First-principles data

## Al1 Ge2 In1 O8 Sr1 [#143]
MACE-MPA-0 (machine-learned potential) results
highest zone-centre vibration of the computed cell: 972.8 cm⁻¹

## Cd1 H1 K2 Sb1 [#11], (010) surface, 7.2 Å film
HSE results
surface energy: 0.31 J/m²

## Ca2 Ga9 Sr1 [#166]
PET-OMat-S (machine-learned potential) results
elastic constant C11: 68.23 GPa
elastic constant C12: 28.14 GPa
elastic constant C13: 27.61 GPa
elastic constant C33: 74.90 GPa
elastic constant C44: -2.24 GPa
highest zone-centre vibration of the computed cell: 192.4 cm⁻¹

## Mo4 Nb1 W2 [#107], (100) surface, 7.9 Å film
GGA-PBEsol results
density of states within about 0.2 eV of the Fermi level: 1.135 states/eV per atom

## H4 K1 Mg1 Rb1 [#107], neutral antisite Rb on the K sublattice, 63-atom cell, from the pure elements
GAM results
formation energy: 0.08 eV

## In1 Ru3 Ta2 [#123], neutral vacant Ta site, 24-atom cell, from the pure elements
rev-vdW-DF2 results
remark: doubtful: it includes the strain energy of another functional's geometry
formation energy: 1.89 eV

## Ni3CuAl3 [R3m], (11-20) surface, 6.7 Å film
GGA-PBEsol results
density of states within about 0.2 eV of the Fermi level: 1.105 states/eV per atom

## Cd1 F6 K1 La1 [#174]
PET-MAD-S 1.6 (machine-learned potential) results
volume: 14.0 Å³ per atom

## Mg1 Ni1 Zn11 [#2], neutral O in an interstitial position, 26-atom cell, from the pure elements
AM05 results
remark: doubtful: it includes the strain energy of another functional's geometry
formation energy: -1.90 eV

## Ca1 Ge3 V1 [#194], (11-20) surface, 12.3 Å film
HSE results
calculated band gap: 0.00 eV

## Cs1 F1 H1 [#12], Cl-for-F substitution, 1 in 8
PBEsol+D3 results
remark: doubtful: it includes the strain energy of another functional's geometry
substitution energy: 1.90 eV

## Fe4 Ga1 Zn1 [#12], (110) surface, 10.5 Å film
HISS results
remark: doubtful: the result may have an error that comes from the set-up or the analysis
largest spin moment on one atom: 3.051 μB

## Rb2MgCrH6 [P-3m1]
r²SCAN results
calculated band gap: 0.55 eV

## Bi2 Hf5 In2 Zr3 [#44]
SevenNet-0 (machine-learned potential) results
remark: doubtful: it relaxed to a cell whose proportions differ from the given one's by over 8%
shear modulus (Hill average): 24.74 GPa
Young's modulus (Hill average): 68.69 GPa
highest zone-centre vibration of the computed cell: 139.8 cm⁻¹
energy of mixing from Hf4InBi and Zr4InBi in the Cmmm structure: 1.657 meV/atom
Poisson's ratio (Hill average): 0.388
longitudinal speed of sound in a polycrystal: 3.518 km/s

## Cu3 Mg1 Ni2 [#12], Co-for-Cu substitution, 1 in 18
GGA-PBEsol results
density of states within about 0.4 eV of the Fermi level: 0.720 states/eV per atom
spin polarisation near the Fermi level: -12.74 %
net spin moment of the cell: 1.899 μB
largest spin moment on one atom: 1.034 μB

## Al6 Sr5 [#187], neutral vacant Sr site (16-fold site), 33-atom cell
HISS results
density of states within about 0.4 eV of the Fermi level: 0.529 states/eV per atom